DFT results

clean Co(0001), surface Co atom (bonded to H and 9 Co, and to N of the adsorbate; 0.2 Å above the adsorbate-free surface's top heavy atom) beside the adsorbed product of the step NMe2* → MeN=CH2* + H* (earlier: NMe2 is adsorbed alone), coverage = 1.19/nm2 / PBEsol ΔSCF on r2SCAN+rVV10 geometries (remark: its lab check passed, but had no case like this; the product may have lower forms; about the mean of a spin-split line) / Co 2p3/2 binding energy shift relative to the substrate peak: -0.08 eV